First-principles data

underdense amorphous InGaZnO₄ of density 4.75 g/cm³, O atom (bonded to 2 In, 1 Ga and 1 Zn; 3.28 Å from the defect) at an O vacancy holding one H (charge -1; as H on metal; the missing O was bonded to 1 In and 3 Zn; nearest metals Zn at 1.7 Å, In at 2.0 Å, Zn at 2.3 Å, Zn at 3.1 Å and Zn at 3.2 Å) by r2SCAN (remark: not checked against measurements; a learned potential made the glass; it may ionize in a larger cell; metals trap two of the electrons, and in HSE06 such forms are almost never as stable as charge +1; without the cell's charged background, about 0.2 eV higher per unit of positive charge; with the core hole its sign may differ) → initial-state oxygen 1s core-electron binding energy minus its mean value in the film without defects -0.01 eV, ΔEB(O 1s, initial state) with respect to the same site in the defect-free cell -0.35 eV
paratellurite (TeO₂), substitutional antimony impurity at the tellurium site (Sb_Te) by HSE06 → r_min(Sb–O), charge state q = +1 1.86 Å, displacement of Sb from the lattice site in charge state +1 0.44 Å, r_min(Sb–O), charge state q = -1 1.97 Å, displacement of Sb from the lattice site in charge state -1 0.08 Å
bare WC(0001), ending in W, reaction [C6H5N]H* + Ru(EtCp)2 → [C6H5N]Ru(EtCp)* + EtCpH (Ru(EtCp)2 = bis(ethylcyclopentadienyl)ruthenium) at a full inhibitor layer of aniline (bound by aniline → C6H6N* + ½ H2; 3.4 per nm²), 0.88 nm² cell by rev-vdW-DF2//r2SCAN+rVV10 (remark: not checked against measurements) → transition-state level, with the zero of energy at the separated reactants 1.13 eV, adsorbed-product state energy with respect to the isolated reactants 0.47 eV, ΔE, separated reactants → separated products 1.90 eV
diffusion of the Ni vacancy along the coincidence interface of NiAl(110) with bcc Ta(110), matched at 2:3 surface cells, rotated by 0°, Ta strained by 0.1% and 0.1% by PBEsol (remark: the same calculation in r2SCAN missed its lab check; an idealized interface) → E_seg relative to the same defect in bulk NiAl (negative = bound) 0.02 eV
IrFCl → IrCl + F (gas phase) by CCSD(T)//ωB97X-D3(BJ) (remark: not checked against measurements) → bond dissociation energy D_0 4.69 eV
hydroxylated monoclinic ZrO2(-111), with 4.5 bridging OH per nm², surface Zr atom (bonded to 6 O, and to O of the adsorbate; 1.7 Å below the adsorbate-free surface's top heavy atom) beside intact adsorbed MeOH, coverage 0.75 per nm² by PBEsol ΔSCF on r2SCAN+rVV10 geometries (remark: its lab check passed, but had no case like this; a bond of the surface opens; less sure for a transition metal in a compound) → Zr 3d5/2 binding energy shift relative to the substrate peak 0.05 eV
Si(111), with one H on each top Si atom, etch step (*Si)GeH2Cl → *SiH + GeHCl(g) (GeHCl leaving), 1.15 nm² cell by r2SCAN+rVV10 → zero-point correction to the reaction energy (to the separated products) -0.08 eV
bare (001) surface of C54-TiSi₂, C atom (bonded to 3 H and O) of intact adsorbed MeOH, coverage 0.64 per nm² by r2SCAN ΔSCF on r2SCAN+rVV10 geometries (remark: not checked against measurements; the thin slab distorts; the surface is metastable, as it has a lower form) → core-level C 1s binding-energy shift (relative to C bonded to 3 H and O in gaseous MeOH, after adding the adsorbate-free surface's work function) -1.31 eV, initial-state part of the C 1s shift (relative to C bonded to 3 H and O in gaseous MeOH, after adding the adsorbate-free surface's work function) 1.18 eV, final-state (screening) part of the C 1s shift (relative to C bonded to 3 H and O in gaseous MeOH, after adding the adsorbate-free surface's work function) -2.49 eV
gaseous SnOF⁺, singlet, cation of: fluorooxotin by B2GP-PLYP-D3(BJ)//ωB97X-D3(BJ) (remark: a ground state's spin is unsure) → ΔE_elec(triplet − singlet) 0.24 eV
bare Mo(110), surface Mo atom (bonded to 10 Mo, and to Mo of the adsorbate; level with the adsorbate-free surface's top heavy atom) beside reacted MoF6 (split into F4Mo (on Mo) and 2 × F (on Mo)), coverage 0.89 per nm² by PBEsol ΔSCF on r2SCAN+rVV10 geometries (remark: its lab check passed, but had no case like this; other products may be lower) → Mo 3d5/2 binding energy (referenced to the Fermi level, calibrated to one measured line) 227.57 eV, Mo 3d5/2 binding energy shift relative to the substrate peak -0.32 eV
trigonal Pd₂Al₃ (#164), randomly distributed substitutional Al on Pd sites, 6.0 per 100 lattice sites, or 15% of the Pd sites by r2SCAN on PBEsol geometries → g(EF), electronic density of states per atom at the Fermi level 0.20 states/(eV atom)
C14 Laves phase Na₂Ba (#194), r2SCAN structure by HSE06 (remark: a lower, magnetic state may exist) → ρ₀λ product along a (constant mean free path approximation) 29.7 ×10⁻¹⁶ Ω m², (ρ₀λ)_c, constant mean free path 56.7 ×10⁻¹⁶ Ω m², resistivity scaling figure of merit ρλ (constant-λ approximation, from orientation-averaged σ) 35.3 ×10⁻¹⁶ Ω m²
a-Ga-Zn-O (cation ratio Ga:Zn = 5:1), O atom (bonded to 3 Ga; 3.29 Å from the defect) at an O vacancy holding one H (charge -1; as H on metal; the missing O was bonded to 2 Ga and 2 Zn; nearest metals Ga at 1.4 Å, Ga at 1.7 Å, Ga at 2.1 Å, Ga at 3.0 Å and Ga at 3.6 Å) by LAK on r2SCAN geometries (remark: such values missed their lab check; a learned potential made the glass; metals trap two of the electrons, and in HSE06 such forms are almost never as stable as charge +1) → nuclear quadrupole coupling constant C_Q of ¹⁷O 5.03 MHz
otherwise H-covered Si(001)-2×1, reaction H* + Cl* → HCl(g) (recombinative desorption) at the two atoms of one dimer (Si-H and Ge-Cl), 2.36 nm² cell by RPBE//r2SCAN+rVV10 (remark: not checked against measurements) → reaction energy including product desorption 1.91 eV, energy of reaction to the adsorbed products (desorption not included) 1.94 eV, desorption energy of the gas-phase product -0.03 eV
pristine CoSi₂(111) terminated by a complete Si–Co–Si triple layer, C atom (in CH3Zn; bonded to 3 H and Zn) of reacted ZnMe2 (split into CH3Zn (on Co) and CH3 (on Si)), coverage 0.91 per nm² by RPBE ΔSCF on r2SCAN+rVV10 geometries (remark: not checked against measurements; other products may be lower) → core-level C 1s binding-energy shift (relative to C bonded to 3 H and Zn in gaseous ZnMe2, after adding the adsorbate-free surface's work function) -1.44 eV
α-cristobalite SiO2(101) with 4.9 single silanols per nm², Hf atom (in C9H17HfN2O3; bonded to 2 N and C, and to 2 O of the surface) of the adsorbed product of the step O-Hf(C5H5)(NMe2)2* + O3 → O-Hf(NMe2)2(C5H5O3)* (earlier: HfCp(NMe2)3 binds at O-H and loses NMe2 as HNMe2), coverage 0.61 per nm² by r2SCAN ΔSCF on r2SCAN+rVV10 geometries (remark: not checked against measurements; the product may have lower forms; less sure for a transition metal in a compound) → ΔBE(Hf 4f7/2) relative to Hf bonded to 3 N and 5 C in HfCp(NMe2)3(g) 1.03 eV, initial-state part of the Hf 4f7/2 shift (relative to Hf bonded to 3 N and 5 C in gaseous HfCp(NMe2)3) 1.43 eV, final-state (screening) part of the Hf 4f7/2 shift (relative to Hf bonded to 3 N and 5 C in gaseous HfCp(NMe2)3) -0.40 eV
AlN, substitutional mercury impurity at the aluminum site (Hg_Al), net spin 2 μB at charge +1 and 1 μB at charge 0 by HISS → configuration-coordinate difference ΔQ between the q = +1 and q = 0 equilibrium geometries 2.67 amu^½ Å, maximum atomic displacement between charge states +1 and 0 0.17 Å
4H-SiC, complex of a substitutional chlorine impurity at the carbon site and a vacant carbon site (Cl_C–Va_C), 4H polytype, charge +2, spin 1/2, on the quasi-cubic site of C and the quasi-cubic site of C, about C1 symmetry, nucleus: Si with 2 C at 2.01 to 2.04 Å and 3 Si at 2.30 to 2.65 Å, 2.65 Å from the atom with the most spin by r2SCAN on HSE06 geometries (remark: the isotropic part lacks core polarization) → Fermi-contact hyperfine coupling a for silicon-29 74.1 MHz, anisotropic ²⁹Si hyperfine constant b (A∥ = a + 2b) -9.34 MHz
pair of neutral Cr and Ru atoms in vacuum, lowest electronic state found, head-on collision, by centre-of-mass energy by scalar-relativistic MP2 (remark: not checked against measurements; far from CCSD(T), as second order isn't enough) → minimum interatomic separation R_min in a collision at 30 eV 1.192 Å
bare RuAl(110) surface, surface Ru atom (bonded to H, 6 Al and 4 Ru; 0.1 Å above the adsorbate-free surface's top heavy atom; one of 2 alike) beside adsorbed atomic H, coverage 1.00 per nm² by RPBE ΔSCF on r2SCAN+rVV10 geometries (remark: its lab check passed, but had no case like this; its calibration, in a metal, may not carry over) → Ru 3d5/2 binding energy (referenced to the Fermi level, calibrated to one measured line) 278.66 eV
hexagonal Laves phase ReBe₂, (0001) top surface, current along [11-20], single crystal with fully diffuse surfaces by r2SCAN + a Boltzmann size-effect model (remark: not checked against measurements; its bulk resistivity comes from a calculation that missed its lab check) → resistivity of a 5 nm wide square wire at 295 K 37.4 μΩ·cm, resistivity of a 10 nm wide square wire at 295 K 27.1 μΩ·cm, resistivity of a 20 nm wide square wire at 295 K 22.0 μΩ·cm
the reaction CHOH* → HCO* + H* on Al/Co-terminated CoAl(110) by optB88-vdW//rev-vdW-DF2 (remark: not checked against measurements) → energy of reaction with all species adsorbed separately -1.10 eV
elementary step TiBr₄* + H* → TiBr₃* + HBr* on TiSi(210) with Si termination (b < c < a setting) by harmonic transition-state theory on RPBE//rev-vdW-DF2 (remark: the barrier may be too low, as DFT didn't follow the whole path) → common logarithm of the rate constant of the forward reaction in s⁻¹ per site, at 200 °C and unit coverages -1.1, common logarithm of the rate constant of the forward reaction in s⁻¹ per site, at 300 °C and unit coverages 1.4, common logarithm of the rate constant of the forward reaction in s⁻¹ per site, at 400 °C and unit coverages 3.1, log10 of the reverse reaction rate per site in s⁻¹ at unit coverages and 300 °C 5.7
atomic silicon adsorbed on the Si-terminated (101̄1) surface of NbSi₂ in the C40 structure, top atoms shifted to the lowest form found in the cut's own cell by r2SCAN (remark: not checked against measurements; this form of the face wouldn't be stable in equilibrium) → effective formation energy at 300 °C relative to the stoichiometric bulk crystal -0.23 eV